Simulation summary

ordered ZnIn0.75Ga0.25AsTe in #8, (010) face by r2SCAN+rVV10 -> surface energy γ 0.72 J m-2
Li2Ta5Os3Ir3Al2Sn3 in #5, (001) face by r²SCAN -> surface energy γ 2.29 J m-2
B2AsP in #115, (114) face by r²SCAN -> surface energy γ 1.77 J m-2
Ti3IrO in #63, (150) face by r²SCAN -> surface energy γ 2.09 J m-2
Rb2SiBr4 in #11, (10-1) face, another termination by r²SCAN -> surface energy γ 0.10 J m-2
ZrMo3O8 in P-3m1, (10-13) surface by r²SCAN (remark: may be polar) -> surface energy γ 1.64 J m-2
CuBe2InTe4 in #121, (102) face by r2SCAN+rVV10 -> surface energy γ 0.50 J m-2
K2PbSnCl6 in #14, (012) face by r2SCAN+rVV10 -> surface energy γ 0.25 J m-2
LiSn2O3(OH)3 in #31, (210) face by r2SCAN+rVV10 -> surface energy γ 1.16 J m-2
MgZnHfO4 in P4122, (210) surface by r²SCAN -> surface energy γ 1.49 J m-2
NaCu5As2S8 in #6, (010) face by r²SCAN (remark: may be polar) -> surface energy γ 0.28 J m-2
ZrWC2 in #194, (10-12) face by r²SCAN -> surface energy γ 2.50 J m-2
NbNi in #166, (10-11) face by r²SCAN -> surface energy γ 2.61 J m-2
Ca6SnO8 in #225, (311) face by r²SCAN -> surface energy γ 1.43 J m-2
spinel CdAl2S4 in #227, (110) face by r²SCAN (remark: may be polar) -> surface energy γ 0.66 J m-2
Be3GePN5 in #5, (10-3) face by r²SCAN -> surface energy γ 2.31 J m-2
Ti3BN in Pnma, (301) surface by r²SCAN -> surface energy γ 2.64 J m-2
Mg2AsCl in #122, (100) face by r2SCAN+rVV10 -> surface energy γ 0.58 J m-2
PbSiC2 in I-42d, (105) surface by r²SCAN -> surface energy γ 1.32 J m-2
Cd9Zn2InPTe11 in #156, (01-12) face by r²SCAN -> surface energy γ 0.32 J m-2
α-Na2S2, (11-20) face by r2SCAN+rVV10 -> surface energy γ 0.42 J m-2
LiNiF6 in #148, (10-10) face by r2SCAN+U+rVV10 (remark: perhaps lowered by a distortion) -> surface energy γ 0.35 J m-2
Tb3Cu3AlSi2 in #36, (112) face by r²SCAN -> surface energy γ 1.48 J m-2
Ba2Si3O8 in #14, (102) face by r²SCAN -> surface energy γ 0.79 J m-2